DFT results

| crystal | symmetry | method | length of lattice vector a [angstrom] | calculated density [g/cm3] | average nearest-neighbor distance ⟨d_NN⟩ [angstrom] |
|---|---|---|---|---|---|
| Ta3W5 | Im-3m | r²SCAN | 6.426 | 18.30 | 2.782 |